DFT results

AlHf2Mn6NiSc2 (#164) | r²SCAN | magnetic moment 0.00 μB/atom
BaBi2Si (#123) | r²SCAN | magnetic moment 0.00 μB/atom
BCN (#10) | r²SCAN | magnetic moment 0.00 μB/atom
GeSbTe (P-3m1) | vdW-DF3-opt2 | magnetic moment 0.00 μB/atom